Calculated properties

low-density a-InGaZnO$_4$ model with ρ = 4.75 g·cm⁻³, O atom (bonded to 1 In and 2 Ga; 3.24 Å from the defect) at an O vacancy (charge 0; the missing O was bonded to 1 In and 1 Ga; nearest metals In at 1.6 Å, Ga at 1.6 Å, In at 3.2 Å, Zn at 3.6 Å and Ga at 3.8 Å) by DFT (r2SCAN) (remark: not checked against measurements; a learned potential made the glass; with the core hole its sign may differ) -> initial-state O 1s binding-energy shift (relative to its element's mean in the defect-free film) -0.01 eV, initial-state O 1s binding-energy shift (relative to the same atom without the defect) -0.07 eV